Computed values

According to RPBE, Cr at the Σ13 (510)[001] symmetric tilt grain boundary in bcc Mo (one solute atom per 0.76 nm²) (remark: the same calculation in r2SCAN missed its lab check) has a ΔE_seg for the most stable segregation site, bulk Mo substitutional reference (negative = attractive) of -0.43 eV.